When L10 NiFe (uniaxial strain ∥ [100]: -3%) is calculated with r2SCAN, the lowest zone-centre optic mode frequency (negative when imaginary) is 211.9 cm⁻¹.